DFT results

PW6B95-D3(BJ)//ωB97X-D3(BJ) gives the reactant complex of the gas-phase ligand exchange SiH(N(CH3)2)3 + AlCl3 → SiCl(N(CH3)2)3 + AlHCl2 (spin multiplicity 1) (remark: not checked against measurements) a H_rel (298 K, separated reactants as zero) of -151.3 kJ mol⁻¹.

PW6B95-D3(BJ)//ωB97X-D3(BJ) predicts that the reactant complex of the gas-phase oxidative addition Mo(CH2CHCHCH2)2 + H2O → MoH(CH2CHCHCH2)2(OH) (triplet) (remark: not checked against measurements) has a H_rel (298 K, separated reactants as zero) of -24.9 kJ mol⁻¹.

ωB97M-V//ωB97X-D3(BJ) gives the reactant complex of the gas-phase oxidative addition CoCl2 + SiH2Cl2 → Co(SiH2Cl)Cl3 (quartet) (remark: not checked against measurements) a H_rel (298 K, separated reactants as zero) of -37.2 kJ mol⁻¹.

r2SCAN-D4//ωB97X-D3(BJ) predicts that the product complex of the gas-phase ligand exchange NbH3F2 + AlH3 → NbH4F + AlH2F (singlet) (remark: not checked against measurements) has a H_rel (298 K, separated reactants as zero) of -147.8 kJ mol⁻¹.

PBE0-D3(BJ)//ωB97X-D3(BJ) gives the product complex of the gas-phase ligand exchange Pt(acac)2 + AlI3 → Pt(acac)I + Al(acac)I2 (singlet; acac: acetylacetonate) (remark: not checked against measurements) a H_rel (298 K, separated reactants as zero) of -212.5 kJ mol⁻¹.

ωB97M-V//ωB97X-D3(BJ) predicts that the reactant complex of the gas-phase abstraction WH2Cp2 + F → WHCp2 + HF (spin multiplicity 2) (remark: not checked against measurements; strong spin-orbit coupling is left out) has a H_rel (298 K, separated reactants as zero) of -246.4 kJ mol⁻¹.

PW6B95-D3(BJ)//ωB97X-D3(BJ) gives the product complex of the gas-phase abstraction Rh(Me-amd)(CO)2 + O → Rh(CH3NC(CH3)NCH2)(CO)2 + OH (triplet; Me-amd: N,N'-dimethylacetamidinate) (remark: not checked against measurements) a H_rel (298 K, separated reactants as zero) of -180.9 kJ mol⁻¹.

PW6B95-D3(BJ)//ωB97X-D3(BJ) gives the reactant complex of the gas-phase abstraction CuCl + GeH3 → Cu + GeH3Cl (spin multiplicity 2) (remark: not checked against measurements) a H_rel (298 K, separated reactants as zero) of -124.4 kJ mol⁻¹.

ωB97M-V//ωB97X-D3(BJ) gives the product complex of the gas-phase abstraction Rh(Me-amd)(CO)2 + F → Rh(CH3NC(CH3)NCH2)(CO)2 + HF (doublet; Me-amd: N,N'-dimethylacetamidinate) (remark: not checked against measurements) a H_rel (298 K, separated reactants as zero) of -252.6 kJ mol⁻¹.

PBE0-D3(BJ)//ωB97X-D3(BJ) predicts that the pre-reaction complex for the gas-phase abstraction reaction RhH(CO)4 + NH2 → Rh(CO)4 + NH3 (spin multiplicity 2) (remark: not checked against measurements) has a H_rel (298 K, separated reactants as zero) of -6.9 kJ mol⁻¹.

r2SCAN-D4//ωB97X-D3(BJ) predicts that the reactant complex of the gas-phase abstraction Ti(CH3)2Cp2 + Cl → Ti(CH2)(CH3)Cp2 + HCl (doublet) (remark: not checked against measurements) has a H_rel (298 K, separated reactants as zero) of -88.7 kJ mol⁻¹.

ωB97M-V//ωB97X-D3(BJ) gives the reactant complex of the gas-phase abstraction SnCl2 + GeH3 → SnCl + GeH3Cl (doublet) (remark: not checked against measurements) a H_rel (298 K, separated reactants as zero) of -75.9 kJ mol⁻¹.

PBE0-D3(BJ)//ωB97X-D3(BJ) gives the product complex of the gas-phase silylation MnCp2 + SiH4 → Mn(SiH3)Cp + CpH (sextet) (remark: not checked against measurements; a ground state's spin is unsure) a H_rel (298 K, separated reactants as zero) of 61.5 kJ mol⁻¹.

r2SCAN-D4//ωB97X-D3(BJ) gives the product adduct in the gas-phase ligand-exchange reaction of InHF2 with AlH3 to give InH2F and AlH2F (spin multiplicity 1) (remark: not checked against measurements) a H_rel (298 K, separated reactants as zero) of -346.5 kJ mol⁻¹.

PW6B95-D3(BJ)//ωB97X-D3(BJ) predicts that a gas-phase ligand-exchange intermediate (reactants TaBr5 + BCl3, products TaBr4Cl + BBrCl2) (S = 0, new bonds formed and old bonds not yet broken) (remark: not checked against measurements) has a H_rel (298 K, separated reactants as zero) of 0.2 kJ mol⁻¹.

PBE0-D3(BJ)//ωB97X-D3(BJ) predicts that the product complex of the gas-phase protolysis Al(CH3CH(CH3)O)(CH3)2 + CH3C(O)OH → Al(CH3C(O)O)(CH3)2 + CH3CH(CH3)OH (spin multiplicity 1) (remark: not checked against measurements) has a H_rel (298 K, separated reactants as zero) of -157.8 kJ mol⁻¹.